Calculations on B incorporated on the Zn sublattice in MgZn₇Se₈ (F4̄3m) (ordered alloy, 24g site, 4 Se neighbours at a mean 2.46 Å) with DFT (r2SCAN) yield a boron Bader net charge at a total defect charge of +1 of 0.79 e.